DFT results

orthorhombic NiTe5V2 (space group Cmcm, orthorhombic); r2SCAN+rVV10; average volume of nickel atoms by Bader partitioning: 13.5 Å³; average volume of vanadium atoms by Bader partitioning: 11.1 Å³; average volume of tellurium atoms by Bader partitioning: 33.4 Å³
MnIrPtAl (space group I-4m2); r2SCAN; 3d orbital population per Mn atom (occupied states): 5.5; DOS-weighted average of E − EF over occupied Mn 3d states: -3.24 eV; 5d orbital population per Ir atom (occupied states): 8.2; DOS-weighted average of E − EF over occupied Ir 5d states: -3.11 eV; 5d orbital population per Pt atom (occupied states): 9.0; DOS-weighted average of E − EF over occupied Pt 5d states: -4.20 eV
monoclinic Ni3RhSi4 (space group Pm, monoclinic); r2SCAN; interband part of Im ε(ω) at a photon energy of 0.5 eV: 48; interband part of Im ε(ω) at a photon energy of 0.75 eV: 19; interband part of Im ε(ω) at a photon energy of 1 eV: 14; interband part of Im ε(ω) at a photon energy of 1.25 eV: 14; interband part of Im ε(ω) at a photon energy of 1.5 eV: 15; interband part of Im ε(ω) at a photon energy of 2 eV: 18
12H-Ba6Mn2Na2O17Ru2; r2SCAN+U; electron effective mass in the ab plane: 4.2 m_0